{"formula": "IrNi2AgO6", "sg": "R3", "xc": "PBEsol", "remark": "doubtful", "elastic modulus C44 [GPa]": 21.72, "VRH Poisson's ratio": 0.395}
{"formula": "Rb2PdBr4Cl2", "sg": "I4/mmm", "xc": "r2SCAN", "cell length a [Å]": 7.283, "unit cell dimension c [Å]": 10.37}
{"formula": "HfTaTi2Se8", "sg": "Cm", "case": "sheet, 1 layer", "xc": "r2SCAN+D3(BJ)", "electronic density of states near the Fermi level (within about 0.2 eV) [states/eV per atom]": 0.383}
{"formula": "Zr4GaSnN2", "sg": "P-6m2", "case": "neutral interstitial Zr, 32-atom supercell", "xc": "r2SCAN-L", "electronic density of states near the Fermi level (within about 0.4 eV) [states/eV per atom]": 0.482}
{"formula": "CsAcTe2(11-20) surface", "sg": "R-3m", "case": "9.7 Å thick", "xc": "r2SCAN", "surface formation energy [J/m2]": 0.44}
{"formula": "gamma-InSe", "sg": "R3m", "case": "sheet, 1 layer", "xc": "HSE06+D3", "computed lowest direct band-gap energy E_dir [eV]": 2.409, "hole effective mass (harmonic mean over directions) [m_e]": 3.746, "experimental value": "bulk InSe (rhombohedral, R3m): smallest direct gap = 1.35 eV"}
{"formula": "MnS6F2", "sg": "C2/m", "case": "2D slab, thickness 1 layer", "xc": "r2SCAN+D3(BJ)", "remark": "not the ground state", "ΔE_f [eV/atom]": -0.77}
{"formula": "Ti2IrRh9", "sg": "P4/mmm", "case": "neutral antisite Rh on the Ir sublattice, 48-atom supercell", "xc": "optB88-vdW", "electronic density of states near the Fermi level (within about 0.4 eV) [states/eV per atom]": 0.940}